Computed values

FeReP (space group Pnma) by r²SCAN+rVV10 -> calculated energy band gap 0.00 eV
PtMoLi4Si2 (space group P-4m2) by r2SCAN meta-GGA -> cell volume per atom 13.8 Å^3/atom
NaPtH2 (space group R-3m) by r2SCAN meta-GGA -> calculated density 8.56 g/cm^3, E_coh 3.03 eV per atom, electronic DOS g(E_F) 0.144 per eV per atom
Al2TlNaTe4 (space group I422) by HSE06 hybrid DFT -> calculated minimum direct band gap 2.66 eV
RbAuI4O12 (space group C2) by r2SCAN meta-GGA -> ΔH_f -0.46 eV per atom
SbSBr (space group P21/m), gap: own, wavelength: 589, thickness: 500 by r²SCAN+D4 -> calculated blueshift of the optical absorption onset from the electronic band gap 0.51 eV, calculated E_P at the smallest direct gap 0.00 eV, polarization-dependent absorption edge shift 0.14 eV, α at λ = 589 nm 0.33 per μm, maximum theoretical power conversion efficiency (PCE) of a solar absorber layer 500 nm thick 14.9 %, refractive index at 589 nm 3.24
Tl3OCl (space group P63/mmc) by HSE06 with spin-orbit coupling -> HSE06+SOC band gap 1.96 eV, HSE06 spin-splitting energy ΔE at the VBM 0.000 meV, Rashba parameter at the valence band maximum (HSE06) 0.00 eV Å, HSE06 spin-splitting energy ΔE at the CBM 0.000 meV, Rashba spin-orbit coupling parameter at the bottom of the conduction band in HSE06 0.00 eV Å, valley splitting at the valence band maximum (HSE06) 0.000 meV
BiBaLi (space group P-6m2) by r²SCAN+rVV10 -> calculated density 5.89 g/cm^3, E_compound − E_competing phases 56 meV per atom, E_coh 3.11 eV per atom
Mg3SbN (space group Pm-3m) by r²SCAN+rVV10 -> effective hole mass m_h* along the direction of largest mass 0.37 m_e, energy separation between the highest and second-highest valence bands at the VBM k-point 0.00 eV, minimum energy separation to the next conduction band for states near the CBM 1.57 eV, smallest separation ΔE_min to the next band for near-edge hole states 0.00 eV, limited electron density-of-states effective mass 0.50 m_e
LuYBi2 (space group R-3m) by r2SCAN meta-GGA -> calculated density 9.22 g/cm^3, E_coh 4.27 eV per atom, electronic DOS g(E_F) 0.114 per eV per atom
Bi3Zr3Sc2 (space group P63/mcm) by DFT (PBE) -> calculated density 8.60 g/cm^3, E_compound − E_competing phases 77 meV per atom, E_coh 4.69 eV per atom, electronic DOS g(E_F) 1.13 per eV per atom
perovskite NaSbO3 by r2SCAN meta-GGA -> calculated density 5.67 g/cm^3, E_compound − E_competing phases 49 meV per atom, E_coh 4.17 eV per atom [observed: NaSbO3 (brizziite, R-3): density = 4.95 g/cm³ (calculated from X-ray cell)]
MgNiB (space group Pnma) by r2SCAN meta-GGA -> cell volume per atom 11.1 Å^3/atom
Hg2SiSe4 (space group I-4) by r²SCAN+rVV10 -> cell volume per atom 25.8 Å^3/atom
GeAsSe (space group Amm2) by HSE06 hybrid DFT -> calculated minimum direct band gap 1.06 eV
MgKBr2Cl (space group Cmcm) by r2SCAN meta-GGA -> high-frequency relative permittivity 2.98